First-principles data

A neutral Mo monovacancy (V_Mo) (14-fold site) in Ge6 Hf5 Mo5 (#150) (32-atom cell, from the pure elements) was studied in r2SCAN+SOC (remark: doubtful: it includes the strain energy of another functional's geometry), where its E_f equals 0.58 eV.
Within DFT-HSE06, the (100) surface of ZrIn3 (I4/mmm) (4.2 Å film) (remark: doubtful: it includes the strain energy of another functional's geometry) is found to have a surface formation energy of 1.19 J/m².
Sc3Ir2Ga4 (C2/m) was studied in DFT-HSE06, where its calculated bandgap energy equals 0.00 eV.
A sheet of HfMo2O8 (P-3m1) (1 layer) was studied in DFT-HSE06 (remark: doubtful: it includes the strain energy of another functional's geometry), where its formation energy from the elements equals -2.45 eV/atom.